[SCAN+rVV10] ordered W0.5Mo0.5STe (P2/m, no. 10) (remark: doubtful: it includes the strain energy of another functional's geometry): formation enthalpy = -0.5 eV/atom
[DFT (r2SCAN)] Mg5Pt4Zn4 (P-1): near-Fermi-level density of states (DOS, window half-width ≈ 0.4 eV) = 0.281 states/eV per atom